bare TiN(100), reaction [C4H9S]* + Hf(NMe2)4 → NMe2* + [C4H9S]Hf(NMe2)3 (Hf(NMe2)4 = tetrakis(dimethylamido)hafnium) at a full inhibitor layer of butanethiol (bound by BuSH → C4H9S* + ½ H2; 5.6 per nm²), 1.78 nm² cell, gas at 10 Pa; transition-state theory on optB88-vdW//r²SCAN+rVV10 (remark: not checked against measurements; from a constrained structure, not a true saddle; its electronic state is in doubt; the final products' energy is unknown; the reference layer relaxed to a lower form; with estimated vibrations); log₁₀ of the net reaction rate per surface site (s⁻¹) at 150 °C, side reactions ignored: -83.1; log₁₀ of the net reaction rate per surface site (s⁻¹) at 250 °C, side reactions ignored: -68.7; log₁₀ of the net reaction rate per surface site (s⁻¹) at 350 °C, side reactions ignored: -58.8
(C_S–V_S) pair, both in one S plane, in free-standing trigonal-prismatic (2H) monolayer WS2; r²SCAN+rVV10 (remark: not checked against measurements); formation energy when neutral (from graphite and α-S): 6.95 eV
α-cristobalite SiO2(101) slab terminated by 4.9 single Si–OH groups per nm² of surface, etch step (*O)3SiF + H2O(g) + H2O(g) → (*O)2SiF(OH) + *OH + H2O(g) (H2O breaking the Si-O back bond, with a second H2O as the proton's relay), 1.63 nm² cell; RPBE//r²SCAN+rVV10 (remark: r2SCAN+rVV10 missed its lab check on barriers); ΔE‡ relative to the adsorbed reactants: 1.72 eV; ΔE‡ measured from the separated reactants: 1.28 eV; reverse barrier height measured from the adsorbed product state: 0.33 eV
CsCl-type RuAl, Al_Ru; PBEsol (remark: not checked against measurements); isotropic elastic dipole (positive for lattice expansion): 4.4 eV
orthorhombic Sb2Se3 [Pnma], P on Sb's site, on the 4c site with 6 Se neighbours at a mean 2.95 Å, with the pure elements as reservoirs; r²SCAN+rVV10 with HSE06 band edges (remark: not checked against measurements); defect formation enthalpy with the Fermi energy at midgap: 0.82 eV; favoured charge state with the Fermi energy at the middle of the band gap: 0.00 e
Zr(NMe2)4 adsorbed on Ir(111), with a quarter layer of O in fcc hollows (2×2), coverage 0.98 per nm², intact; r²SCAN+rVV10; shortest Zr-Ir bond length between adsorbate and surface: 2.79 Å; shortest Zr-O bond length between adsorbate and surface: 2.26 Å; shortest N-Ir bond length between adsorbate and surface: 2.16 Å; largest change in Zr–N bond distance upon adsorption: 0.370 Å; largest change in C–N bond distance upon adsorption: 0.035 Å; largest change in C–H bond distance upon adsorption: -0.016 Å
non-crystalline Si3N4 with 4.3 surface NH2 and 4.3 surface NH per square nanometer, reaction Co(CO)3(NO) → Co(CO)2(NO)* + CO, 1.16 nm² cell, gas at 10 Pa; transition-state theory on rev-vdW-DF2//r²SCAN+rVV10 (remark: not checked against measurements; its edge-sharing tetrahedra may be unusually reactive; one patch of a glass that a learned potential made; the slab has a lower form); −k_B d ln k_des/d(1/T) of the gaseous product at 250 °C: 0.11 eV; log10 k in s⁻¹ for the product desorption step at 250 °C: 12.9
CH3C(CH3)OH on Cu(111); rev-vdW-DF2; net QTAIM charge on the adsorbate: -0.20 e; adsorption-induced work function change at a coverage of one adsorbate per 0.9 nm²: -0.60 eV; maximum harmonic vibrational wavenumber of the adsorbate: 3553 cm^-1
V_O + 2 F near the m-HfO2(001)/a-SiO2 interface, 0.2 Å into the monoclinic HfO2 from interface 1; r2SCAN (remark: one site in one model; includes a wider rearrangement of the stack; not checked against measurements); total detachment energy of 2 F to free atoms at unchanged charge state 0: 11.54 eV; total detachment energy of 2 F to free atoms at unchanged charge state -1: 11.41 eV; binding energy (positive if bound) relative to 2 free F atoms (Fermi level at the CBM of monoclinic HfO2): 11.59 eV
unpassivated silicon (100) in the p(2×2) tilted-dimer structure, Cl atom (in Cl2MoO; bonded to Mo; Cl-Mo 2.32 Å) of reacted MoOCl4 (split into Cl2MoO (on Si) and 2 × Cl (on Si)), coverage 0.85 per nm²; r²SCAN ΔSCF on r²SCAN+rVV10 geometries (remark: its lab check passed, but had no case like this; other products may be lower; less sure, as electrons probably drifted into a level that the hole pulls down); binding energy E_b of the chlorine 2p3/2 level with respect to the vacuum level of the surface without adsorbates (calibrated to one measured line): 204.27 eV
cubic Dy2O3 [Ia-3], Ga_Dy, on the 8a site with 6 O neighbours at a mean 2.28 Å, in the growth that favours it most, with chemical potentials relative to the elements of -3.89 eV for Ga and -7.83 eV for Dy; r²SCAN with HSE06 band edges (remark: the guest's 4f shell is frozen; not checked against measurements); formation energy at the VBM for charge state +2: 0.31 eV; formation energy at the VBM for charge state 0: 1.36 eV; formation energy at the VBM for charge state -1: 6.41 eV; formation energy at the VBM for charge state -2: 10.66 eV; defect formation enthalpy with the Fermi energy at midgap: 1.36 eV
borophosphosilicate glass with three B and two P to 14 Si (modelled as Si28B6P4O75), reaction P=O + H2O → P(OH)-OH of one molecule with one P=O bond, mean over 3 typical bonds; PBE0-D3(BJ) on r²SCAN+rVV10 geometries (remark: barely checked against measurements; the glass is a bond-switching model; probably about 0.2 eV too low, to judge by coupled cluster on molecules); ΔE‡ (relative to the separated gas molecule and glass): 1.00 eV
bare a-InGaZnO4, surface Zn atom (bonded to 3 O, and to F of the adsorbate; 1.8 Å below the adsorbate-free surface's top heavy atom) beside intact adsorbed ClF3, coverage 0.86 per nm²; HSE06 ΔSCF on r²SCAN+rVV10 geometries (remark: its lab check passed, but had no case like this; one small patch, and a learned potential made the glass; partly dissociated, with a bond stretched by over 18%; at best metastable, as a reacted form is lower); XPS chemical shift of Zn 2p3/2 from the substrate component: 0.52 eV
transition state of the gas-phase oxidative addition IrCp(CO) + NH3 → IrH(NH2)Cp(CO), singlet path; ωB97X-D3(BJ); absolute frequency of the imaginary mode: 1294 cm^-1; net charge of the first reactant fragment from Hirshfeld population analysis: 0.03 e
reaction Ti(CH3CH(CH3)O)2* → Ti(CH3CH(CH3)O)* + CH3CH(CH3)O* on Al-terminated Al3Ti(110); r²SCAN+rVV10//rev-vdW-DF2 (remark: the same calculation in rev-vdW-DF2 missed its lab check; may include the slab's own magnetism; the program warned about an electronic state); activation energy from the adsorbed reactant: 1.20 eV
O vacancy–N complex near the amorphous Al2O3/bixbyite In2O3(001) interface, 2.4 Å into the bixbyite In2O3 from interface 1; TASK (remark: one site in one model; a metastable level in HSE06; the same calculation in HSE06 missed its lab check); (+3/+2) charge-transition level measured from the valence-band top of bixbyite In2O3: 1.09 eV; (+2/+1) charge-transition level measured from the valence-band top of bixbyite In2O3: 0.92 eV; (+1/0) charge-transition level measured from the valence-band top of bixbyite In2O3: 0.25 eV
perovskite-type CaHfO3, (001) film at +3% biaxial strain, space group P21/m; HSE06 on r²SCAN+rVV10 geometries (remark: not checked against measurements); theoretical band gap: 6.00 eV
Li-Ga co-doped wurtzite ZnO with 4.17% Li and 4.17% Ga on the cation sites, stress-free, one quasi-random Zn44Li2Ga2O48 cell; HSE06 (remark: not checked against measurements); c-axis longitudinal speed of sound under open-circuit conditions: 6.38 km s⁻¹
a-Al2O3 with a surface OH coverage of 7.2 per nm², reaction O-[C4H12NSi]* + Ru(EtCp)2 → O-Ru(EtCp)* + [C4H12NSi]EtCp (Ru(EtCp)2 = bis(ethylcyclopentadienyl)ruthenium) at a full inhibitor layer of bis(dimethylamino)dimethylsilane (bound by SiMe2(NMe2)2 + H* → SiC4H12N* + C2H7N; 1.8 per nm²), 1.11 nm² cell, gas at 10 Pa; transition-state theory on optB88-vdW//r²SCAN+rVV10 (remark: not checked against measurements; from a constrained structure, not a true saddle; one patch of a glass that a learned potential made; the slab has a lower form; with estimated vibrations); decadic logarithm of the rate coefficient in s⁻¹ for reaction out of the adsorbed state at 250 °C: -45.2
the gas-phase reaction Hf(CH3O)3Cp + cyclo[NHSiH2NHSiH2] → Hf(cyclo[NSiH2NHSiH2])(CH3O)2Cp + CH3OH, second reactant: a molecular model of a silazane ring of two Si; surface modeled: silicon nitride; transition-state theory with Eckart tunneling on PBE0-D3(BJ)//ωB97X-D3(BJ) (remark: not checked against measurements; a structure keeps a stray imaginary mode); log10 k_HPL at 100 °C (k in cm³/molecule/s): -21.4; log10 k_HPL at 200 °C (k in cm³/molecule/s): -20.3; log10 k_HPL at 300 °C (k in cm³/molecule/s): -19.6; log10 k_HPL at 400 °C (k in cm³/molecule/s): -19.0
amorphous gallium zinc oxide with an atomic Ga:Zn ratio of 1:1, Zn atom (bonded to 4 O at 1.94 to 2.21 Å), defect-free, quenched sample 1; r²SCAN with semicore states (remark: such values missed their lab check; a learned potential made the glass); ⁶⁷Zn quadrupole coupling C_Q (eQV_zz/h): 29.8 MHz
baddeleyite-type HfO2, Co_i, net spin 2 μB at charge +1 and 1 μB at charge 0, in a metastable form at charge +1; r2SCAN (remark: the host also self-traps holes; from an extrapolated curve; such barriers missed their lab check, and real ones can be far lower); classical h⁺ capture barrier (CCD curve crossing, q_initial = 0): 2.00 eV
orthorhombic Lu3Ir [Pnma], r2SCAN structure, axes c < a < b; HSE06 + Boltzmann transport with a constant relaxation time (remark: the same calculation in r2SCAN missed its lab check on Hall coefficients for a constant mean free path; the mean Hall coefficient's sign depends on the scattering that is assumed); ordinary Hall effect (OHE) coefficient in a weak a-axis magnetic field at 295 K (negative for electrons): -3.87 ×10⁻¹⁰ m³/C; low-field ordinary Hall constant at 295 K for a field applied along the b direction (positive if hole-like): 6.49 ×10⁻¹⁰ m³/C; 295 K low-field ordinary Hall coefficient (B along c, electrons negative, holes positive): 3.58 ×10⁻¹⁰ m³/C; direction-averaged ordinary low-field Hall coefficient R_H at 295 K (negative for electrons): 2.07 ×10⁻¹⁰ m³/C
an O vacancy near the interface of SiO2 on Si(111), 2.5 Å into the amorphous SiO2 from interface 2, at a site bonded to 2 Si; r2SCAN (remark: one site in one model; one charge is only metastable; a lower state of another sort isn't counted; the same calculation in HSE06 missed its lab check); thermodynamic charge-state transition energy (+1/0) from the top of the silicon valence band: -2.64 eV